{"compound": "MgRh5Zn4", "space_group": "P4/mmm", "method": "DFT-r2SCAN", "rhodium 4d density of states at the Fermi energy per eV per rhodium atom": 0.71, "zinc 3d density of states at the Fermi energy per eV per zinc atom": 0.023}
{"compound": "LaCuAu4Al2", "space_group": "R-3m", "method": "DFT-r2SCAN", "volume-specific absorption cross-section σ_abs/V of a small sphere in H₂O (400–700 nm) [μm²/μm³]": 23, "volume-specific absorption cross-section σ_abs/V of a small sphere in H₂O (700–1350 nm) [μm²/μm³]": 3.5}
{"compound": "Ba2GeTe2Se2", "space_group": "P2_1/m", "method": "DFT-HSE06", "calculated Eg^dir [eV]": 1.57, "calculated fundamental gap including spin–orbit effects [eV]": 1.41, "calculated smallest direct gap including spin–orbit coupling (SOC) [eV]": 1.43}
{"compound": "pyrochlore Cd2Re2O7", "method": "DFT-r2SCAN", "volume-specific absorption cross-section σ_abs/V of a small sphere in H₂O (400–700 nm) [μm²/μm³]": 11, "volume-specific absorption cross-section σ_abs/V of a small sphere in H₂O (700–1350 nm) [μm²/μm³]": 15}
{"compound": "Nb6InSn", "space_group": "Pm-3", "method": "DFT-r2SCAN", "dNN(Nb–Nb) [Å]": 2.63, "nearest-neighbour bond length d(Nb–Sn) [Å]": 2.96, "nearest-neighbour bond length d(Nb–In) [Å]": 2.97}
{"compound": "C24H16HgMn2N4S6Sb2", "space_group": "P-1", "method": "r²SCAN+rVV10", "magnetization M [Bohr magnetons per atom]": 0.00}
{"compound": "Y2MgIr2", "space_group": "C2/c", "method": "DFT-r2SCAN", "⟨q_Bader⟩(Y) [e]": 1.64, "⟨q_Bader⟩(Mg) [e]": 1.43, "⟨q_Bader⟩(Ir) [e]": -2.36}
{"compound": "K2OsO2Br4", "space_group": "I4/mmm", "method": "r²SCAN+rVV10 shifted to the HSE06 gap", "long-wavelength refractive index": 2.01, "ion-clamped dielectric constant": 4.04, "real refractive index (589 nm)": 2.10, "Δn(λ → ∞)": 0.106, "optical anisotropy Δn (589 nm)": 0.129, "constringence": 14}
{"compound": "Ho3Al5O12", "space_group": "Ia-3d", "method": "DFT-r2SCAN", "electron effective mass mn* (density of states) [m_0]": 1.0, "NC (300 K) [per cm³]": 2.6e+19, "energy distance from the lowest conduction band to the next [eV]": 0.27, "effective hole mass [m_0]": 3.2, "valence band DOS mass [m_0]": 5.1, "effective density of states in the valence band at 300 K [per cm³]": 2.9e+20}
{"compound": "Au2GeTe", "space_group": "R-3m", "method": "DFT-r2SCAN", "imaginary part of the dielectric constant due to interband transitions at 3 eV": 10, "imaginary part of the dielectric constant due to interband transitions at 5 eV": 5.0}
{"compound": "Ba4Pt2CuZn", "space_group": "P-6m2", "method": "r²SCAN+rVV10", "n(Ba 5p) per atom summed over filled states": 6.0, "occupied Ba 5p band centre relative to EF [eV]": -14.16, "n(Pt 5d) per atom summed over filled states": 9.5, "occupied Pt 5d band centre relative to EF [eV]": -3.04, "n(Cu 3d) per atom summed over filled states": 9.8, "occupied Cu 3d band centre relative to EF [eV]": -2.77}
{"compound": "NaLiHfTe3", "space_group": "P2_1/m", "method": "r²SCAN+rVV10", "E above hull [meV per atom]": 38, "cohesive energy per atom [eV/atom]": 3.87, "ρ [g cm⁻³]": 5.85, "formation energy with SOC [eV/atom]": -1.041}